DFT results

double perovskite MoNiBa<sub>2</sub>O<sub>6</sub>, temperature: 300, mass of: Ba, mass: 87.6; Boltzmann equation in the hybrid HSE06, with Ba's mass set to 87.6 (remark: without scattering by spins); orientationally averaged κ<sub>ph</sub> at T = 300 K from the BTE with HSE06 force constants and an artificial mass for one element: 6.78 W m⁻¹ K⁻¹; lattice thermal conductivity along the most conductive direction at 300 K from the Boltzmann transport equation (HSE06, atomic mass of one element changed): 6.78 W m⁻¹ K⁻¹; HSE06 Boltzmann-transport lattice thermal conductivity κ<sub>l</sub> along the poorest-conducting direction at 300 K after mass substitution on one element: 6.78 W m⁻¹ K⁻¹; phonon thermal conductivity anisotropy (highest/lowest direction) at 300 K from the Boltzmann equation in HSE06, with mass substitution on one element: 1.00; average isotopically pure lattice thermal conductivity at 300 K (BTE, HSE06, atomic mass of one element changed): 6.89 W m⁻¹ K⁻¹; κ<sub>L</sub> along a at 300 K (HSE06 BTE, one element's mass changed): 6.78 W m⁻¹ K⁻¹
rhombohedral Sc<sub>2</sub>C<sub>3</sub>N<sub>6</sub> (R-3c), temperature: 300, grain: 20, mass of: Sc, mass: 114.8; Boltzmann equation in the hybrid HSE06, with Sc's mass set to 114.8; orientationally averaged κ<sub>ph</sub> at T = 300 K from the BTE with HSE06 force constants and an artificial mass for one element: 4.96 W m⁻¹ K⁻¹; lattice thermal conductivity along the most conductive direction at 300 K from the Boltzmann transport equation (HSE06, atomic mass of one element changed): 6.63 W m⁻¹ K⁻¹; HSE06 Boltzmann-transport lattice thermal conductivity κ<sub>l</sub> along the poorest-conducting direction at 300 K after mass substitution on one element: 4.13 W m⁻¹ K⁻¹; phonon thermal conductivity anisotropy (highest/lowest direction) at 300 K from the Boltzmann equation in HSE06, with mass substitution on one element: 1.60; average isotopically pure lattice thermal conductivity at 300 K (BTE, HSE06, atomic mass of one element changed): 4.96 W m⁻¹ K⁻¹; mean relative phonon linewidth at 300 K (BTE, HSE06, one element's mass changed): 2.26 %
FeSi-type RuSi (P2<sub>1</sub>3), temperature: 300, mass of: Ru, mass: 39.2; Boltzmann equation in the hybrid HSE06, with Ru's mass set to 39.2; orientationally averaged κ<sub>ph</sub> at T = 300 K from the BTE with HSE06 force constants and an artificial mass for one element: 24.42 W m⁻¹ K⁻¹; lattice thermal conductivity along the most conductive direction at 300 K from the Boltzmann transport equation (HSE06, atomic mass of one element changed): 24.42 W m⁻¹ K⁻¹; HSE06 Boltzmann-transport lattice thermal conductivity κ<sub>l</sub> along the poorest-conducting direction at 300 K after mass substitution on one element: 24.42 W m⁻¹ K⁻¹; phonon thermal conductivity anisotropy (highest/lowest direction) at 300 K from the Boltzmann equation in HSE06, with mass substitution on one element: 1.00; average isotopically pure lattice thermal conductivity at 300 K (BTE, HSE06, atomic mass of one element changed): 25.67 W m⁻¹ K⁻¹; mean relative phonon linewidth at 300 K (BTE, HSE06, one element's mass changed): 0.42 %
orthorhombic lanthanum zirconium oxide (La<sub>2</sub>ZrO<sub>5</sub>) (Pnma), temperature: 300, mass of: Zr, mass: 47.9; Boltzmann equation in the hybrid HSE06, with Zr's mass set to 47.9; orientationally averaged κ<sub>ph</sub> at T = 300 K from the BTE with HSE06 force constants and an artificial mass for one element: 4.53 W m⁻¹ K⁻¹; lattice thermal conductivity along the most conductive direction at 300 K from the Boltzmann transport equation (HSE06, atomic mass of one element changed): 6.69 W m⁻¹ K⁻¹; HSE06 Boltzmann-transport lattice thermal conductivity κ<sub>l</sub> along the poorest-conducting direction at 300 K after mass substitution on one element: 3.39 W m⁻¹ K⁻¹; phonon thermal conductivity anisotropy (highest/lowest direction) at 300 K from the Boltzmann equation in HSE06, with mass substitution on one element: 1.97; average isotopically pure lattice thermal conductivity at 300 K (BTE, HSE06, atomic mass of one element changed): 4.54 W m⁻¹ K⁻¹; mean relative phonon linewidth at 300 K (BTE, HSE06, one element's mass changed): 2.59 %
Ca4PdO6 (R-3c), temperature: 300, mass of: Ca, mass: 87.6; Boltzmann equation in the hybrid HSE06, with Ca's mass set to 87.6; orientationally averaged κ<sub>ph</sub> at T = 300 K from the BTE with HSE06 force constants and an artificial mass for one element: 3.08 W m⁻¹ K⁻¹; lattice thermal conductivity along the most conductive direction at 300 K from the Boltzmann transport equation (HSE06, atomic mass of one element changed): 4.02 W m⁻¹ K⁻¹; HSE06 Boltzmann-transport lattice thermal conductivity κ<sub>l</sub> along the poorest-conducting direction at 300 K after mass substitution on one element: 2.61 W m⁻¹ K⁻¹; phonon thermal conductivity anisotropy (highest/lowest direction) at 300 K from the Boltzmann equation in HSE06, with mass substitution on one element: 1.54; average isotopically pure lattice thermal conductivity at 300 K (BTE, HSE06, atomic mass of one element changed): 3.10 W m⁻¹ K⁻¹; mean relative phonon linewidth at 300 K (BTE, HSE06, one element's mass changed): 2.47 %
orthorhombic barium tin oxide (BaSn<sub>2</sub>O<sub>5</sub>) (Pbam), temperature: 300, mass of: O, mass: 32.3; Boltzmann equation in the hybrid HSE06, with O's mass set to 32.3; orientationally averaged κ<sub>ph</sub> at T = 300 K from the BTE with HSE06 force constants and an artificial mass for one element: 5.91 W m⁻¹ K⁻¹; lattice thermal conductivity along the most conductive direction at 300 K from the Boltzmann transport equation (HSE06, atomic mass of one element changed): 6.75 W m⁻¹ K⁻¹; HSE06 Boltzmann-transport lattice thermal conductivity κ<sub>l</sub> along the poorest-conducting direction at 300 K after mass substitution on one element: 4.52 W m⁻¹ K⁻¹; phonon thermal conductivity anisotropy (highest/lowest direction) at 300 K from the Boltzmann equation in HSE06, with mass substitution on one element: 1.50; average isotopically pure lattice thermal conductivity at 300 K (BTE, HSE06, atomic mass of one element changed): 5.99 W m⁻¹ K⁻¹; mean relative phonon linewidth at 300 K (BTE, HSE06, one element's mass changed): 1.28 %
BeGeP2 (I-42d), temperature: 300, mass of: Be, mass: 112.4; Boltzmann equation in the hybrid HSE06, with Be's mass set to 112.4; orientationally averaged κ<sub>ph</sub> at T = 300 K from the BTE with HSE06 force constants and an artificial mass for one element: 47.01 W m⁻¹ K⁻¹; lattice thermal conductivity along the most conductive direction at 300 K from the Boltzmann transport equation (HSE06, atomic mass of one element changed): 47.23 W m⁻¹ K⁻¹; HSE06 Boltzmann-transport lattice thermal conductivity κ<sub>l</sub> along the poorest-conducting direction at 300 K after mass substitution on one element: 46.56 W m⁻¹ K⁻¹; phonon thermal conductivity anisotropy (highest/lowest direction) at 300 K from the Boltzmann equation in HSE06, with mass substitution on one element: 1.01; average isotopically pure lattice thermal conductivity at 300 K (BTE, HSE06, atomic mass of one element changed): 48.89 W m⁻¹ K⁻¹; mean relative phonon linewidth at 300 K (BTE, HSE06, one element's mass changed): 0.30 %
tetragonal BiNdO<sub>2</sub>Br<sub>2</sub> (P4mm), temperature: 300, mass of: Br, mass: 35.5; Boltzmann equation in the hybrid HSE06+D3, with Br's mass set to 35.5 (remark: relaxed again to a c axis 9% shorter than its try's); orientationally averaged κ<sub>ph</sub> at T = 300 K from the BTE with HSE06 force constants and an artificial mass for one element: 3.90 W m⁻¹ K⁻¹; lattice thermal conductivity along the most conductive direction at 300 K from the Boltzmann transport equation (HSE06, atomic mass of one element changed): 5.32 W m⁻¹ K⁻¹; HSE06 Boltzmann-transport lattice thermal conductivity κ<sub>l</sub> along the poorest-conducting direction at 300 K after mass substitution on one element: 1.05 W m⁻¹ K⁻¹; phonon thermal conductivity anisotropy (highest/lowest direction) at 300 K from the Boltzmann equation in HSE06, with mass substitution on one element: 5.06; average isotopically pure lattice thermal conductivity at 300 K (BTE, HSE06, atomic mass of one element changed): 3.92 W m⁻¹ K⁻¹; mean relative phonon linewidth at 300 K (BTE, HSE06, one element's mass changed): 2.27 %